Be3ScN3 [P63/mmc] was studied in LAK, where its formation energy equals -1.28 eV/atom.
A (1 1 1) slab of BaIn2BiSb [P2/m] was studied in r2SCAN+rVV10, where its IP equals 3.96 eV.